Relaxed structures from a DFT study of an N vacancy near the interface of pseudomorphic Al0.5Ga0.5N on GaN(0001)

They can include metastable forms and reference structures, such as a clean host or a free molecule. Learned potentials proposed many of the starting structures, and made any amorphous part.

A reaction's end (Al40Ga120HN159, charge +2), relaxed in r2SCAN:
320
Lattice="12.7344 0 0 0 11.0283 0 0 0 25.6158" pbc="T T T"
N 0.001 1.839 0.735
N 3.181 1.837 0.689
N 6.368 1.839 0.733
N 9.549 1.837 0.687
N 1.589 4.594 0.689
N 4.776 4.596 0.733
N 7.956 4.594 0.686
N 11.144 4.596 0.733
N 3.184 7.354 0.733
N 6.365 7.351 0.686
N 9.552 7.353 0.732
N 12.732 7.352 0.688
N 1.593 10.111 0.735
N 4.772 10.109 0.688
N 7.96 10.111 0.732
N 11.14 10.109 0.688
Ga 4.769 0.917 1.34
Ga 11.136 0.917 1.34
Ga 3.178 3.673 1.341
Ga 9.544 3.674 1.338
Ga 1.586 6.431 1.339
Ga 7.953 6.43 1.338
Ga 6.361 9.187 1.338
Ga 12.728 9.188 1.341
Ga 1.596 0.923 1.354
Ga 7.963 0.922 1.35
Ga 0.004 3.679 1.353
Ga 6.372 3.68 1.35
Ga 4.78 6.437 1.351
Ga 11.146 6.437 1.351
Ga 3.188 9.194 1.353
Ga 9.555 9.193 1.35
N 1.592 0.92 3.313
N 4.772 0.919 3.303
N 7.96 0.92 3.307
N 11.14 0.919 3.303
N 0 3.677 3.311
N 3.181 3.675 3.303
N 6.368 3.678 3.307
N 9.547 3.675 3.3
N 1.589 6.432 3.301
N 4.776 6.435 3.307
N 7.956 6.432 3.299
N 11.143 6.435 3.307
N 3.184 9.192 3.311
N 6.364 9.189 3.3
N 9.551 9.191 3.307
N 12.732 9.19 3.304
Ga 3.184 1.839 3.933
Ga 6.367 1.839 3.926
Ga 9.549 1.84 3.929
Ga 12.732 1.838 3.929
Ga 1.592 4.597 3.929
Ga 4.775 4.595 3.926
Ga 7.959 4.596 3.93
Ga 11.139 4.596 3.926
Ga -0.001 7.352 3.929
Ga 3.182 7.351 3.926
Ga 6.368 7.353 3.93
Ga 9.548 7.352 3.926
Ga 1.59 10.109 3.929
Ga 4.777 10.109 3.929
Ga 7.957 10.109 3.926
Ga 11.141 10.109 3.929
N 3.182 1.838 5.903
N 6.367 1.839 5.891
N 9.548 1.839 5.892
N 12.733 1.838 5.902
N 1.591 4.597 5.894
N 4.776 4.596 5.891
N 7.958 4.596 5.892
N 11.139 4.596 5.891
N 3.183 7.35 5.891
N 6.367 7.352 5.892
N 9.548 7.352 5.89
N 12.733 7.351 5.893
N 1.59 10.109 5.902
N 4.776 10.109 5.893
N 7.957 10.109 5.89
N 11.139 10.108 5.893
Ga 1.59 0.919 6.513
Ga 4.781 0.917 6.508
Ga 7.957 0.918 6.513
Ga 11.134 0.917 6.507
Ga 3.185 3.683 6.508
Ga 6.367 3.677 6.513
Ga 9.548 3.677 6.513
Ga 12.731 3.683 6.507
Ga 1.591 6.435 6.513
Ga 4.777 6.433 6.513
Ga 7.958 6.433 6.514
Ga 11.138 6.433 6.513
Ga 3.188 9.186 6.507
Ga 6.369 9.189 6.513
Ga 9.546 9.188 6.512
Ga 12.727 9.186 6.507
N 1.59 0.919 8.514
N 4.782 0.916 8.479
N 7.957 0.917 8.481
N 11.132 0.916 8.478
N 3.184 3.684 8.479
N 6.366 3.676 8.481
N 9.548 3.676 8.479
N 12.73 3.685 8.481
N 1.59 6.434 8.48
N 4.776 6.434 8.481
N 7.957 6.433 8.478
N 11.138 6.433 8.481
N 3.189 9.184 8.481
N 6.367 9.19 8.478
N 9.547 9.189 8.48
N 12.726 9.184 8.478
Ga 6.372 1.84 9.102
Ga 9.541 1.841 9.099
Ga 3.209 1.853 9.061
Ga 12.705 1.852 9.059
Ga 1.592 4.601 9.097
Ga 4.781 4.599 9.102
Ga 7.958 4.598 9.101
Ga 11.131 4.599 9.101
Ga 3.185 7.344 9.101
Ga 12.73 7.345 9.098
Ga 6.37 7.353 9.101
Ga 9.544 7.352 9.103
Ga 1.589 10.078 9.059
Ga 4.782 10.106 9.098
Ga 7.956 10.107 9.103
Ga 11.134 10.105 9.096
N 3.196 1.846 11.076
N 6.363 1.838 11.071
N 9.551 1.84 11.066
N 12.716 1.844 11.076
N 1.593 4.597 11.066
N 4.772 4.593 11.072
N 7.96 4.596 11.066
N 11.138 4.592 11.071
N 0 7.352 11.066
N 3.179 7.351 11.072
N 6.369 7.353 11.064
N 9.546 7.351 11.07
N 1.587 10.091 11.076
N 4.777 10.11 11.066
N 7.955 10.107 11.07
N 11.142 10.11 11.066
Ga 1.59 0.919 11.363
Ga 4.791 0.908 11.696
Ga 7.957 0.916 11.687
Ga 11.12 0.908 11.689
Ga 3.182 3.696 11.696
Ga 6.371 3.679 11.691
Ga 9.543 3.676 11.701
Ga 12.733 3.696 11.68
Ga 1.588 6.436 11.701
Ga 4.782 6.436 11.686
Ga 7.955 6.431 11.704
Ga 11.135 6.434 11.686
Ga 3.201 9.182 11.68
Ga 6.37 9.184 11.703
Ga 9.543 9.186 11.692
Ga 12.713 9.179 11.689
N 7.989 0.93 13.645
N 0.04 3.692 13.643
N 6.398 3.694 13.65
N 4.808 6.457 13.645
N 11.17 6.452 13.645
N 3.216 9.219 13.643
N 9.584 9.21 13.649
N 4.741 0.898 13.669
N 11.114 0.896 13.668
N 3.148 3.66 13.669
N 9.52 3.655 13.674
N 1.559 6.414 13.675
N 7.927 6.416 13.674
N 6.332 9.175 13.674
N 12.7 9.176 13.668
H 1.635 0.942 13.75
Ga 6.394 1.846 14.277
Al 9.523 1.843 14.262
Al 3.34 1.929 14.316
Ga 12.561 1.938 14.337
Al 1.595 4.603 14.271
Ga 4.8 4.616 14.277
Al 7.959 4.601 14.261
Ga 11.118 4.616 14.277
Ga 3.194 7.328 14.278
Al 12.723 7.327 14.263
Al 6.373 7.356 14.261
Ga 9.543 7.355 14.275
Ga 1.592 9.913 14.337
Al 4.787 10.107 14.27
Ga 7.958 10.104 14.276
Al 11.129 10.102 14.271
N 3.145 1.818 16.146
N 9.52 1.817 16.15
N 0.034 1.854 16.222
N 6.394 1.854 16.226
N 1.559 4.579 16.154
N 4.802 4.612 16.226
N 7.926 4.574 16.152
N 11.175 4.611 16.225
N 6.333 7.333 16.152
N 12.701 7.337 16.151
N 3.212 7.374 16.226
N 9.58 7.368 16.227
N 1.621 10.133 16.222
N 4.742 10.091 16.154
N 7.988 10.126 16.228
N 11.109 10.09 16.155
Al 1.599 0.925 16.811
Ga 4.782 0.903 16.825
Al 7.963 0.918 16.808
Ga 11.114 0.901 16.829
Al 0.007 3.7 16.819
Ga 3.174 3.691 16.825
Al 6.374 3.681 16.807
Ga 9.538 3.673 16.814
Ga 1.583 6.435 16.817
Al 4.784 6.439 16.808
Ga 7.95 6.427 16.811
Al 11.142 6.437 16.808
Al 3.208 9.188 16.82
Ga 6.365 9.18 16.814
Al 9.548 9.188 16.807
Ga 12.703 9.177 16.829
N 1.626 0.94 18.684
N 7.993 0.94 18.691
N 0.035 3.695 18.694
N 6.401 3.697 18.691
N 4.808 6.454 18.692
N 11.178 6.453 18.691
N 3.216 9.213 18.694
N 9.586 9.211 18.692
N 4.741 0.902 18.763
N 11.112 0.901 18.765
N 3.15 3.656 18.763
N 9.519 3.658 18.761
N 1.559 6.415 18.762
N 7.926 6.415 18.761
N 6.333 9.173 18.762
N 12.703 9.173 18.765
Al 3.178 1.836 19.347
Ga 6.377 1.846 19.348
Al 9.542 1.838 19.346
Al 1.586 4.594 19.348
Ga 4.786 4.601 19.348
Al 7.953 4.594 19.342
Ga 11.147 4.601 19.348
Al 6.362 7.35 19.343
Al 12.728 7.346 19.347
Ga 3.192 7.355 19.35
Ga 9.557 7.356 19.346
Al 4.772 10.106 19.347
Ga 7.966 10.114 19.346
Al 11.134 10.105 19.349
Ga 0.007 1.843 19.353
Ga 1.6 10.115 19.353
N 3.146 1.817 21.228
N 9.515 1.818 21.228
N 1.556 4.575 21.229
N 7.923 4.574 21.227
N 6.33 7.332 21.227
N 12.698 7.332 21.229
N 4.739 10.089 21.229
N 11.107 10.089 21.23
N 0.031 1.856 21.299
N 6.397 1.856 21.297
N 4.805 4.613 21.298
N 11.174 4.613 21.298
N 3.214 7.371 21.299
N 9.582 7.37 21.297
N 1.622 10.129 21.299
N 7.99 10.128 21.297
Al 1.596 0.923 21.88
Ga 4.766 0.914 21.878
Al 7.963 0.922 21.876
Ga 11.132 0.914 21.878
Al 0.004 3.68 21.878
Ga 3.174 3.671 21.878
Al 6.372 3.68 21.876
Ga 9.54 3.671 21.876
Ga 1.582 6.428 21.878
Al 4.78 6.437 21.876
Ga 7.949 6.428 21.875
Al 11.146 6.437 21.877
Al 3.188 9.194 21.878
Ga 6.358 9.184 21.876
Al 9.554 9.193 21.876
Ga 12.724 9.185 21.879
N 1.627 0.94 23.768
N 4.74 0.9 23.829
N 7.994 0.94 23.765
N 11.108 0.9 23.829
N 0.035 3.697 23.767
N 3.148 3.656 23.829
N 6.402 3.697 23.765
N 9.516 3.657 23.828
N 1.557 6.413 23.83
N 7.924 6.414 23.827
N 4.81 6.454 23.765
N 11.178 6.454 23.766
N 3.218 9.212 23.767
N 6.332 9.171 23.828
N 9.586 9.211 23.765
N 12.7 9.171 23.83
Ga 0.004 1.841 24.401
Al 3.18 1.837 24.408
Ga 6.372 1.842 24.399
Al 9.547 1.837 24.407
Al 1.588 4.593 24.408
Ga 4.78 4.598 24.399
Al 7.955 4.594 24.405
Ga 11.147 4.598 24.399
Ga 3.188 7.356 24.4
Al 6.364 7.351 24.405
Ga 9.555 7.355 24.398
Al 12.73 7.351 24.407
Ga 1.596 10.113 24.401
Al 4.772 10.108 24.407
Ga 7.963 10.113 24.398
Al 11.139 10.108 24.407

A reaction's end (Al40Ga120HN159, charge +2), relaxed in r2SCAN:
320
Lattice="12.7344 0 0 0 11.0283 0 0 0 25.6158" pbc="T T T"
N 0.006 1.842 0.738
N 3.186 1.84 0.693
N 6.374 1.841 0.736
N 9.555 1.84 0.691
N 1.594 4.598 0.692
N 4.781 4.6 0.736
N 7.963 4.597 0.689
N 11.149 4.599 0.737
N 0.002 7.355 0.692
N 3.188 7.357 0.735
N 6.37 7.354 0.689
N 9.558 7.356 0.736
N 1.597 10.114 0.738
N 4.777 10.111 0.691
N 7.966 10.113 0.735
N 11.146 10.112 0.692
Ga 4.775 0.919 1.343
Ga 11.142 0.918 1.346
Ga 3.182 3.677 1.344
Ga 9.551 3.676 1.344
Ga 1.59 6.435 1.345
Ga 7.959 6.434 1.341
Ga 6.367 9.19 1.341
Ga 12.733 9.191 1.346
Ga 1.601 0.925 1.358
Ga 7.971 0.925 1.353
Ga 0.009 3.682 1.356
Ga 6.378 3.683 1.351
Ga 4.785 6.441 1.353
Ga 11.153 6.439 1.357
Ga 3.192 9.197 1.355
Ga 9.562 9.196 1.356
N 1.601 0.925 3.317
N 4.781 0.922 3.306
N 7.972 0.924 3.31
N 11.15 0.921 3.308
N 0.008 3.68 3.313
N 3.188 3.681 3.307
N 6.378 3.684 3.306
N 9.558 3.679 3.306
N 1.595 6.439 3.307
N 4.782 6.443 3.309
N 7.965 6.437 3.302
N 11.152 6.438 3.315
N 0.004 9.195 3.309
N 3.189 9.196 3.312
N 6.373 9.194 3.302
N 9.562 9.196 3.314
Ga 0.007 1.842 3.935
Ga 3.193 1.844 3.934
Ga 6.379 1.844 3.922
Ga 9.562 1.842 3.937
Ga 1.595 4.602 3.932
Ga 4.785 4.604 3.922
Ga 7.969 4.601 3.932
Ga 11.15 4.598 3.935
Ga 0.006 7.36 3.94
Ga 3.188 7.358 3.933
Ga 6.376 7.358 3.932
Ga 9.557 7.356 3.931
Ga 1.597 10.113 3.935
Ga 4.782 10.11 3.931
Ga 7.966 10.113 3.929
Ga 11.151 10.115 3.942
N 0.012 1.841 5.904
N 3.198 1.848 5.904
N 6.386 1.847 5.885
N 9.568 1.842 5.903
N 1.592 4.604 5.897
N 4.791 4.609 5.885
N 7.971 4.601 5.894
N 11.156 4.597 5.902
N 0.007 7.363 5.906
N 3.189 7.363 5.901
N 6.378 7.359 5.894
N 9.559 7.356 5.896
N 1.598 10.118 5.904
N 4.781 10.107 5.894
N 7.968 10.113 5.894
N 11.153 10.116 5.909
Ga 1.602 0.925 6.517
Ga 4.803 0.918 6.488
Ga 7.973 0.922 6.512
Ga 11.157 0.925 6.53
Ga 0.008 3.675 6.529
Ga 3.196 3.702 6.489
Ga 6.378 3.684 6.51
Ga 9.56 3.682 6.518
Ga 1.598 6.441 6.518
Ga 4.785 6.446 6.514
Ga 7.967 6.438 6.516
Ga 11.148 6.437 6.519
Ga 0.01 9.199 6.532
Ga 3.186 9.199 6.528
Ga 6.378 9.194 6.514
Ga 9.557 9.193 6.518
N 1.631 0.941 8.505
N 4.82 0.914 8.453
N 7.978 0.921 8.48
N 11.169 0.925 8.508
N 0.011 3.662 8.511
N 3.201 3.718 8.454
N 6.376 3.684 8.48
N 9.559 3.681 8.482
N 1.597 6.438 8.485
N 7.964 6.438 8.48
N 11.149 6.432 8.488
N 4.781 6.453 8.483
N 0.016 9.205 8.509
N 3.175 9.208 8.509
N 6.374 9.197 8.48
N 9.556 9.19 8.486
Ga 3.258 1.88 8.968
Ga 0.033 1.824 9.138
Ga 6.394 1.846 9.094
Ga 9.563 1.846 9.095
Ga 1.599 4.603 9.097
Ga 4.795 4.619 9.095
Ga 7.969 4.603 9.102
Ga 11.148 4.593 9.109
Ga 0.005 7.352 9.097
Ga 3.184 7.36 9.107
Ga 6.379 7.362 9.102
Ga 9.554 7.351 9.107
Ga 1.595 10.143 9.139
Ga 4.786 10.111 9.095
Ga 7.964 10.111 9.104
Ga 11.142 10.108 9.107
H 2.432 1.471 10.96
N 3.333 1.937 10.978
N 0.011 1.796 11.148
N 6.37 1.843 11.066
N 9.535 1.846 11.061
N 1.588 4.591 11.069
N 4.786 4.617 11.067
N 7.962 4.598 11.067
N 11.143 4.574 11.079
N 9.546 7.342 11.074
N 12.727 7.325 11.064
N 3.171 7.358 11.079
N 6.372 7.361 11.066
N 1.557 10.128 11.146
N 4.766 10.107 11.067
N 7.949 10.108 11.072
N 11.127 10.1 11.078
Ga 4.818 0.894 11.687
Ga 7.953 0.915 11.688
Ga 11.071 0.905 11.692
Ga 0.001 3.671 11.7
Ga 3.194 3.743 11.689
Ga 6.374 3.684 11.688
Ga 9.541 3.677 11.707
Ga 1.586 6.431 11.707
Ga 7.952 6.431 11.707
Ga 11.128 6.414 11.693
Ga 4.783 6.454 11.688
Ga 12.682 9.128 11.692
Ga 3.179 9.191 11.698
Ga 6.365 9.186 11.706
Ga 9.53 9.176 11.698
Ga 1.183 0.673 12.204
N 7.981 0.927 13.646
N 6.393 3.693 13.649
N 4.803 6.462 13.647
N 4.743 0.895 13.657
N 11.078 0.883 13.675
N 9.511 3.65 13.679
N 0.029 3.688 13.659
N 3.15 3.669 13.658
N 1.553 6.407 13.679
N 7.918 6.413 13.677
N 11.16 6.439 13.651
N 12.67 9.146 13.676
N 3.208 9.209 13.658
N 6.322 9.175 13.676
N 9.565 9.198 13.654
Ga 6.399 1.847 14.279
Al 9.513 1.84 14.271
Ga 12.579 1.902 14.319
Al 3.387 1.959 14.318
Al 1.585 4.597 14.274
Ga 4.805 4.629 14.279
Al 7.954 4.599 14.265
Ga 11.112 4.603 14.285
Ga 3.183 7.327 14.284
Ga 9.536 7.346 14.28
Al 12.713 7.314 14.272
Al 6.367 7.357 14.265
Ga 1.568 9.944 14.318
Al 4.776 10.101 14.273
Ga 7.948 10.101 14.28
Al 11.108 10.088 14.276
N 3.138 1.815 16.132
N 0.028 1.846 16.216
N 9.511 1.815 16.157
N 6.386 1.852 16.227
N 1.555 4.574 16.157
N 4.797 4.61 16.227
N 7.919 4.572 16.155
N 11.167 4.606 16.232
N 6.327 7.331 16.155
N 12.695 7.329 16.158
N 3.206 7.369 16.231
N 9.574 7.364 16.233
N 1.611 10.131 16.215
N 4.736 10.09 16.156
N 7.98 10.124 16.232
N 11.099 10.084 16.159
Al 1.591 0.92 16.804
Ga 4.778 0.897 16.827
Al 7.957 0.915 16.813
Ga 11.108 0.897 16.827
Al 0.001 3.691 16.815
Ga 3.167 3.692 16.828
Al 6.369 3.679 16.811
Ga 9.532 3.67 16.82
Ga 1.577 6.431 16.822
Al 4.778 6.438 16.812
Ga 7.944 6.424 16.816
Al 11.136 6.432 16.814
Al 3.197 9.187 16.814
Ga 6.358 9.178 16.818
Al 9.54 9.183 16.812
Ga 12.697 9.173 16.826
N 1.624 0.939 18.68
N 7.989 0.938 18.696
N 0.032 3.691 18.692
N 6.397 3.695 18.694
N 4.805 6.452 18.695
N 11.174 6.451 18.697
N 3.211 9.211 18.692
N 9.581 9.209 18.696
N 4.736 0.9 18.763
N 11.108 0.899 18.764
N 3.147 3.653 18.763
N 9.515 3.656 18.766
N 1.556 6.412 18.766
N 7.922 6.413 18.765
N 6.329 9.171 18.765
N 12.7 9.171 18.764
Al 3.174 1.833 19.349
Al 9.54 1.836 19.348
Al 1.582 4.591 19.349
Al 7.95 4.592 19.346
Al 6.359 7.348 19.346
Al 12.725 7.345 19.349
Al 4.767 10.104 19.348
Al 11.131 10.103 19.35
Ga 0.005 1.841 19.352
Ga 6.373 1.844 19.352
Ga 4.783 4.6 19.352
Ga 11.145 4.598 19.351
Ga 3.188 7.354 19.351
Ga 9.553 7.354 19.35
Ga 1.596 10.114 19.352
Ga 7.962 10.112 19.351
N 3.145 1.817 21.229
N 9.514 1.817 21.231
N 1.555 4.574 21.23
N 7.922 4.574 21.231
N 6.33 7.332 21.23
N 12.698 7.332 21.231
N 4.737 10.089 21.23
N 11.106 10.089 21.231
N 0.031 1.855 21.299
N 6.396 1.856 21.301
N 4.804 4.613 21.301
N 11.174 4.612 21.3
N 3.213 7.372 21.3
N 9.581 7.37 21.301
N 1.621 10.129 21.299
N 7.989 10.127 21.301
Al 1.596 0.922 21.882
Ga 4.764 0.914 21.881
Al 7.963 0.922 21.88
Ga 11.132 0.913 21.88
Al 0.004 3.679 21.881
Ga 3.173 3.671 21.881
Al 6.371 3.679 21.88
Ga 9.54 3.671 21.879
Ga 1.581 6.428 21.88
Al 4.779 6.437 21.879
Ga 7.949 6.428 21.879
Al 11.146 6.436 21.88
Al 3.187 9.194 21.88
Ga 6.357 9.185 21.879
Al 9.554 9.192 21.88
Ga 12.723 9.185 21.881
N 1.629 0.941 23.77
N 4.742 0.901 23.831
N 7.997 0.942 23.769
N 11.111 0.901 23.831
N 0.038 3.698 23.769
N 3.15 3.658 23.832
N 6.404 3.699 23.769
N 9.519 3.658 23.831
N 1.559 6.415 23.832
N 7.926 6.415 23.831
N 4.812 6.456 23.768
N 11.18 6.455 23.769
N 3.22 9.213 23.769
N 6.334 9.172 23.831
N 9.589 9.213 23.769
N 12.702 9.172 23.832
Ga 0.007 1.843 24.404
Al 3.182 1.838 24.412
Ga 6.374 1.843 24.402
Al 9.55 1.838 24.41
Al 1.59 4.595 24.411
Ga 4.782 4.6 24.402
Al 7.959 4.595 24.409
Ga 11.149 4.6 24.403
Ga 3.19 7.357 24.402
Al 6.366 7.352 24.408
Ga 9.558 7.357 24.402
Al 12.733 7.352 24.411
Ga 1.598 10.114 24.404
Al 4.774 10.109 24.41
Ga 7.966 10.114 24.402
Al 11.141 10.109 24.411

A reaction's end (Al40Ga120HN159, charge +2), relaxed in HSE06:
320
Lattice="12.7344 0 0 0 11.0283 0 0 0 25.6158" pbc="T T T"
N 0.002 1.839 0.734
N 3.18 1.837 0.689
N 6.368 1.839 0.731
N 9.548 1.837 0.686
N 1.589 4.594 0.688
N 4.776 4.596 0.731
N 7.956 4.594 0.685
N 11.144 4.596 0.731
N 3.185 7.354 0.732
N 6.364 7.351 0.685
N 9.552 7.354 0.73
N 12.732 7.352 0.687
N 1.593 10.111 0.734
N 4.772 10.109 0.688
N 7.96 10.111 0.73
N 11.14 10.109 0.688
Ga 4.77 0.917 1.336
Ga 7.963 0.922 1.347
Ga 11.136 0.917 1.337
Ga 3.178 3.673 1.337
Ga 6.372 3.68 1.348
Ga 9.544 3.674 1.334
Ga 1.586 6.431 1.335
Ga 4.78 6.437 1.348
Ga 7.953 6.431 1.334
Ga 11.146 6.437 1.348
Ga 6.362 9.187 1.334
Ga 9.554 9.193 1.347
Ga 12.729 9.188 1.337
Ga 1.596 0.922 1.352
Ga 0.004 3.679 1.35
Ga 3.188 9.194 1.35
N 1.593 0.92 3.313
N 4.772 0.919 3.301
N 7.96 0.92 3.305
N 11.14 0.919 3.301
N 0 3.676 3.31
N 3.181 3.674 3.302
N 6.368 3.678 3.306
N 9.547 3.675 3.297
N 1.589 6.432 3.298
N 4.777 6.435 3.306
N 7.956 6.432 3.297
N 11.143 6.435 3.306
N 3.184 9.192 3.31
N 6.364 9.189 3.297
N 9.551 9.191 3.305
N 12.732 9.19 3.302
Ga 3.184 1.839 3.931
Ga 6.367 1.839 3.923
Ga 9.549 1.84 3.926
Ga 12.732 1.838 3.928
Ga 1.592 4.597 3.927
Ga 4.775 4.595 3.923
Ga 7.959 4.596 3.927
Ga 11.138 4.595 3.923
Ga -0.001 7.351 3.927
Ga 3.182 7.35 3.923
Ga 6.368 7.353 3.927
Ga 9.548 7.352 3.924
Ga 1.59 10.109 3.928
Ga 4.777 10.109 3.926
Ga 7.957 10.109 3.924
Ga 11.141 10.109 3.926
N -0.001 1.838 5.902
N 3.182 1.838 5.904
N 6.367 1.839 5.89
N 9.548 1.839 5.891
N 1.591 4.597 5.893
N 4.776 4.596 5.89
N 7.958 4.596 5.892
N 11.139 4.596 5.89
N 3.183 7.35 5.89
N 6.367 7.352 5.891
N 9.548 7.352 5.89
N 12.733 7.35 5.892
N 1.59 10.11 5.902
N 4.777 10.109 5.892
N 7.957 10.109 5.89
N 11.139 10.108 5.892
Ga 1.59 0.919 6.512
Ga 4.781 0.917 6.506
Ga 7.957 0.918 6.511
Ga 11.134 0.917 6.505
Ga 3.185 3.683 6.506
Ga 6.367 3.676 6.512
Ga 9.548 3.677 6.512
Ga 12.731 3.683 6.505
Ga 1.591 6.435 6.511
Ga 4.777 6.433 6.511
Ga 7.958 6.433 6.513
Ga 11.138 6.433 6.511
Ga 3.188 9.186 6.505
Ga 6.369 9.189 6.512
Ga 9.546 9.188 6.511
Ga 12.727 9.186 6.505
N 1.59 0.919 8.519
N 4.782 0.916 8.479
N 7.957 0.917 8.481
N 11.132 0.916 8.478
N 3.185 3.685 8.479
N 6.366 3.676 8.482
N 9.548 3.676 8.479
N 12.73 3.685 8.48
N 1.59 6.434 8.48
N 4.776 6.433 8.482
N 7.957 6.433 8.478
N 11.138 6.433 8.482
N 3.189 9.184 8.48
N 6.367 9.19 8.479
N 9.547 9.189 8.481
N 12.725 9.184 8.478
Ga 6.373 1.84 9.102
Ga 9.541 1.841 9.098
Ga 3.212 1.855 9.059
Ga 12.702 1.854 9.057
Ga 1.592 4.601 9.097
Ga 4.782 4.6 9.102
Ga 7.958 4.598 9.101
Ga 11.131 4.599 9.101
Ga 3.185 7.343 9.101
Ga 12.729 7.344 9.098
Ga 6.37 7.353 9.1
Ga 9.544 7.352 9.103
Ga 1.589 10.075 9.057
Ga 4.782 10.106 9.097
Ga 7.956 10.107 9.103
Ga 11.134 10.105 9.096
N 3.196 1.847 11.076
N 6.362 1.838 11.073
N 9.551 1.84 11.067
N 12.716 1.844 11.076
N 1.593 4.597 11.068
N 4.772 4.593 11.073
N 7.96 4.596 11.067
N 11.138 4.592 11.073
N 0 7.352 11.068
N 3.179 7.35 11.074
N 6.369 7.354 11.066
N 9.546 7.351 11.071
N 1.587 10.091 11.076
N 4.777 10.11 11.067
N 7.955 10.107 11.072
N 11.142 10.11 11.067
Ga 1.59 0.919 11.345
Ga 4.79 0.908 11.697
Ga 7.958 0.916 11.688
Ga 11.12 0.908 11.69
Ga 3.182 3.695 11.697
Ga 6.371 3.679 11.692
Ga 9.543 3.676 11.702
Ga 12.733 3.695 11.681
Ga 1.588 6.436 11.702
Ga 4.782 6.436 11.687
Ga 7.955 6.431 11.705
Ga 11.135 6.435 11.687
Ga 3.201 9.182 11.681
Ga 6.37 9.184 11.704
Ga 9.543 9.186 11.693
Ga 12.713 9.179 11.69
N 7.988 0.93 13.647
N 0.039 3.691 13.645
N 4.807 6.456 13.647
N 11.169 6.452 13.647
N 3.214 9.218 13.645
N 4.741 0.899 13.671
N 11.115 0.897 13.67
N 3.15 3.66 13.672
N 6.397 3.693 13.652
N 9.521 3.656 13.676
N 1.561 6.415 13.677
N 7.928 6.417 13.676
N 6.332 9.175 13.675
N 9.583 9.21 13.651
N 12.701 9.177 13.67
H 1.638 0.945 13.758
Ga 6.396 1.846 14.28
Al 9.521 1.842 14.264
Al 3.342 1.931 14.321
Ga 12.556 1.942 14.344
Al 1.594 4.602 14.273
Ga 4.802 4.617 14.28
Al 7.957 4.6 14.263
Ga 11.119 4.617 14.28
Ga 3.197 7.328 14.28
Al 12.721 7.326 14.265
Al 6.371 7.355 14.263
Ga 9.544 7.356 14.278
Ga 1.592 9.906 14.344
Al 4.786 10.107 14.273
Ga 7.959 10.105 14.278
Al 11.128 10.101 14.274
N 3.146 1.818 16.15
N 9.521 1.818 16.152
N 0.033 1.853 16.225
N 6.393 1.854 16.228
N 1.56 4.579 16.157
N 4.801 4.612 16.229
N 7.927 4.575 16.154
N 11.174 4.61 16.227
N 6.334 7.333 16.154
N 12.702 7.338 16.153
N 3.211 7.374 16.228
N 9.579 7.368 16.23
N 1.62 10.132 16.226
N 4.743 10.092 16.157
N 7.987 10.126 16.23
N 11.11 10.091 16.158
Al 1.6 0.925 16.813
Ga 4.782 0.903 16.827
Al 7.964 0.919 16.809
Ga 11.112 0.9 16.831
Al 0.008 3.701 16.822
Ga 3.173 3.691 16.828
Al 6.375 3.681 16.808
Ga 9.537 3.672 16.814
Ga 1.582 6.435 16.818
Al 4.785 6.439 16.81
Ga 7.949 6.427 16.812
Al 11.143 6.438 16.809
Al 3.209 9.189 16.822
Ga 6.364 9.18 16.815
Al 9.549 9.188 16.809
Ga 12.702 9.177 16.832
N 1.625 0.939 18.687
N 7.993 0.94 18.693
N 0.035 3.694 18.697
N 6.4 3.696 18.693
N 4.807 6.454 18.694
N 11.178 6.453 18.693
N 3.215 9.212 18.697
N 9.585 9.211 18.694
N 4.742 0.902 18.765
N 11.112 0.902 18.767
N 3.151 3.657 18.765
N 9.52 3.658 18.762
N 1.56 6.415 18.763
N 7.927 6.415 18.761
N 6.334 9.173 18.763
N 12.704 9.174 18.767
Al 3.177 1.835 19.348
Ga 6.378 1.846 19.349
Al 9.541 1.837 19.347
Al 1.585 4.594 19.349
Ga 4.787 4.602 19.349
Al 7.952 4.593 19.342
Ga 11.148 4.602 19.349
Al 6.362 7.349 19.343
Al 12.727 7.346 19.348
Ga 9.558 7.357 19.346
Al 4.771 10.105 19.348
Ga 7.967 10.115 19.346
Ga 0.008 1.844 19.353
Ga 3.193 7.356 19.35
Ga 1.601 10.115 19.354
Al 11.133 10.104 19.35
N 3.147 1.818 21.229
N 9.516 1.818 21.229
N 1.556 4.576 21.23
N 7.924 4.575 21.227
N 6.331 7.332 21.228
N 12.699 7.333 21.23
N 4.739 10.09 21.23
N 11.107 10.09 21.231
N 0.031 1.856 21.299
N 6.397 1.856 21.298
N 4.805 4.613 21.298
N 11.173 4.613 21.298
N 3.213 7.371 21.299
N 9.581 7.37 21.297
N 1.622 10.129 21.299
N 7.989 10.127 21.297
Al 1.597 0.923 21.88
Ga 4.765 0.914 21.877
Al 7.964 0.922 21.876
Ga 11.131 0.913 21.878
Al 0.005 3.681 21.878
Ga 3.173 3.671 21.877
Al 6.373 3.68 21.875
Ga 9.539 3.671 21.875
Ga 1.581 6.428 21.878
Al 4.781 6.437 21.876
Ga 7.948 6.427 21.873
Al 11.147 6.437 21.876
Al 3.189 9.194 21.878
Ga 6.357 9.184 21.875
Al 9.555 9.193 21.876
Ga 12.723 9.184 21.878
N 1.626 0.94 23.768
N 4.74 0.9 23.828
N 7.993 0.94 23.765
N 11.109 0.9 23.829
N 0.035 3.696 23.767
N 3.149 3.657 23.828
N 6.402 3.697 23.765
N 9.517 3.657 23.827
N 1.558 6.414 23.829
N 7.925 6.414 23.826
N 4.809 6.454 23.765
N 11.177 6.454 23.766
N 3.218 9.211 23.767
N 6.332 9.171 23.827
N 9.585 9.211 23.765
N 12.7 9.171 23.829
Ga 0.005 1.842 24.399
Al 3.179 1.836 24.407
Ga 6.372 1.842 24.397
Al 9.546 1.837 24.405
Al 1.587 4.593 24.407
Ga 4.781 4.599 24.397
Al 7.955 4.594 24.404
Ga 11.147 4.599 24.397
Ga 3.189 7.356 24.398
Al 6.363 7.35 24.404
Ga 9.555 7.356 24.396
Al 12.73 7.35 24.406
Ga 1.597 10.113 24.399
Al 4.771 10.108 24.406
Ga 7.964 10.113 24.396
Al 11.138 10.107 24.406
